A Fe substitutional on Mn in Ga12Mn [Im-3] (1 in every 4 substituted) was studied in DFT-r2SCAN, where its substitution energy E_sub equals 0.48 eV. Within DFT-r2SCAN, Na substituting for K in KNbO3 [Amm2] (1 in 6) is found to have a substitution energy E_sub of 0.32 eV.